Simulation summary

harmonic transition-state theory on optB88-vdW//rev-vdW-DF2 run on bond-breaking step Si₂H₆* → SiH₃SiH₂* + hydrogen adatom on molybdenum (110) with a preadsorbed N(CH₃)₂ density of 4.5 nm⁻², slab area 1.12 × 10⁻¹⁴ cm² per cell (remark: the same calculation in rev-vdW-DF2 missed its lab check on clean surfaces' barriers; it may split as it lands; the saddle is mainly another motion than the bond's breaking) finished: log10 of the forward rate constant in s⁻¹ (200 °C) = 1.0, log10 of the forward rate constant in s⁻¹ (300 °C) = 2.7, log10 of the forward rate constant in s⁻¹ (400 °C) = 3.9
harmonic transition-state theory on optB88-vdW//rev-vdW-DF2 run on breakdown of Zn(C₂H₅)₂* into Zn(C₂H₅)* and C₂H₅* on an Rh(111) surface carrying a preadsorbed Cl layer of 6.0 atoms per nm², slab area 1.01 × 10⁻¹⁴ cm² per cell (remark: the same calculation in rev-vdW-DF2 missed its lab check on clean surfaces' barriers; may be too fast, as any rise to the separated fragments isn't counted) finished: log10 of the forward rate constant in s⁻¹ (200 °C) = 12.2, log10 of the forward rate constant in s⁻¹ (300 °C) = 12.3, log10 of the forward rate constant in s⁻¹ (400 °C) = 12.4
harmonic transition-state theory on optB88-vdW//rev-vdW-DF2 run on reaction RuCp2* + O* → Ru(Cp)* + cyclo[CH(O)CHCHCHCH]* on Ru(0001) (remark: the same calculation in rev-vdW-DF2 missed its lab check on barriers; the path may rise further; only an estimate, as no saddle converged) finished: log10 of the forward rate constant in s⁻¹ (200 °C, per site at unit coverages) = -0.5, log10 of the forward rate constant in s⁻¹ (300 °C, per site at unit coverages) = 1.7, log10 of the forward rate constant in s⁻¹ (400 °C, per site at unit coverages) = 3.3, log10 of the backward rate constant in s⁻¹ (300 °C, per site at unit coverages) = -5.4
harmonic transition-state theory on optB88-vdW//rev-vdW-DF2 run on dissociation of adsorbed CCHCH₂CHCCH₂CH₂CHO into adsorbed CCHCH₂CHCCH₂CH₂CO and H on Ir(111) (remark: the same calculation in rev-vdW-DF2 missed its lab check on barriers) finished: log10 of the forward rate constant in s⁻¹ (200 °C) = 12.0, log10 of the forward rate constant in s⁻¹ (300 °C) = 12.2, log10 of the forward rate constant in s⁻¹ (400 °C) = 12.4, log10 of the backward rate constant in s⁻¹ (300 °C, per site at unit coverages) = 3.9
harmonic transition-state theory on r²SCAN+rVV10//rev-vdW-DF2 run on SiCl₃CH₃(a) → CH₃(a) + SiCl₃(a) at the Si-terminated MoSi₂(112) surface, tetragonal polymorph (remark: the same calculation in rev-vdW-DF2 missed its lab check on barriers; a lower path, on which other bonds change too, may exist) finished: log10 of the forward rate constant in s⁻¹ (200 °C) = -7.1, log10 of the forward rate constant in s⁻¹ (300 °C) = -3.8, log10 of the forward rate constant in s⁻¹ (400 °C) = -1.4, log10 of the backward rate constant in s⁻¹ (300 °C, per site at unit coverages) = -13.9, log10 of the reaction probability per collision from the gas (300 °C) = -16.2
harmonic transition-state theory on rev-vdW-DF2 run on *CH₃C(CH)O + *O → *CH₃C(C)O + *OH on Co(0001) (remark: this method missed its lab check on barriers) finished: log10 of the forward rate constant in s⁻¹ (200 °C, per site at unit coverages) = 0.9, log10 of the forward rate constant in s⁻¹ (300 °C, per site at unit coverages) = 3.1, log10 of the forward rate constant in s⁻¹ (400 °C, per site at unit coverages) = 4.6, log10 of the backward rate constant in s⁻¹ (300 °C, per site at unit coverages) = 6.2